r²SCAN+rVV10 run on a single Ru adatom at an A step (with a square microfacet) of Ir(111) (remark: this method missed its lab check on metal adatoms; functionals disagree on its spin) finished: adsorption energy at the step's foot, from the free atom (negative if bound) = -6.487 eV
DFT-PBEsol run on a single Rh adatom at an A step (with a square microfacet), with W in every second site of its edge, of Rh(111) (remark: the same calculation in r2SCAN+rVV10 missed its lab check on metal adatoms; the added element's arrangement is assumed) finished: adsorption energy at the step's foot, from the free atom (negative if bound) = -6.755 eV
DFT-PBEsol run on one adsorbed Cu atom at an A-type step (square microfacet) of Cu(111) with an alternating Cu–Bi step edge (remark: the same calculation in r2SCAN+rVV10 missed its lab check on metal adatoms; the adatom is metastable, as it's lower once it enters or rearranges the surface; the added element's arrangement is assumed) finished: adsorption energy at the step's foot, from the free atom (negative if bound) = -3.568 eV
r²SCAN+rVV10 run on a single Ru adatom at an A step (with a square microfacet), with Ge in every third site of its edge, of Ru(0001) (remark: this method missed its lab check on metal adatoms; functionals disagree on its spin; the slab's magnetism may be an artefact; the added element's arrangement is assumed) finished: adsorption energy at the step's foot, from the free atom (negative if bound) = -6.271 eV
r²SCAN+rVV10 run on a single Ag adatom at a close-packed step of Mo(110) (remark: this method missed its lab check on metal adatoms; the slab's magnetism may be an artefact) finished: adsorption energy at the step's foot, from the free atom (negative if bound) = -3.472 eV